DFT results

Formula; Space group; Case; Theory; Result
Al₂BiLuO₆; R3; biaxially strained by -2.4% in the (0001) plane; DFT (PBEsol); average electron effective mass 0.44 m0
Zn₂MgO₃; Imm2; -2% [010] uniaxial strain; DFT (PBE); "lattice parameter a 3.268 angstrom; b 9.603 angstrom; c 4.674 angstrom; theoretical density 4.597 g/cc; average nearest-neighbour interatomic distance 1.986 angstrom; distance from magnesium to the closest atom in its first coordination shell 1.978 angstrom"